Calculated properties

NS2 [P42nm] / r²SCAN+D3(BJ) / theoretical smallest direct gap: 1.711 eV
double perovskite Ba2LiO6I / PBEsol / electron effective mass: 0.59 m_e
KV2Br6 [P-31m], no spin / LDA (remark: doubtful: it includes the strain energy of another functional's geometry) / energy relative to the ferromagnetic start: 522.2 meV per V atom
zinc niobium vanadium oxide ZnNbVO6 [Cm], uniaxially strained by +2% along [100] / HSE06 / theoretical band gap: 4.01 eV
ordered In1.5Al0.5O3 [Cmc21], keeping the Lu3AlO6 lattice / PBEsol (remark: doubtful: the gap is so narrow that the bands may be inverted) / hole mass (harmonic mean over directions): 1.828 m_e
ScPt2Zn2 intermetallic [P4/mmm] / r2SCAN / density of states within about 0.2 eV of the Fermi level: 0.534 states/eV per atom
MoGeO4 [P-421m] / HSE06 / largest spin moment on one atom: 1.762 μB
YLi2Ga2 intermetallic [I4/mmm] / MS-PBEl (remark: doubtful: it includes the strain energy of another functional's geometry) / formation energy: -0.32 eV/atom
Cd7Se6Te [R3m] / Stillinger-Weber (force field) / bulk modulus: 51 GPa
TaMo3 intermetallic [Immm] / optB88-vdW / theoretical band gap: 0.00 eV
diarsenic triselenide (As2Se3) [C2/m], uniaxially strained by -1% along [010] / HSE06+D3 / theoretical band gap: 1.06 eV [experimental value: unstrained As2Se3 (amorphous): optical gap = 1.76 eV (300 K, liquid quenched)]
BiSr2SbO6 [R-3] / HSE06 / theoretical band gap: 3.32 eV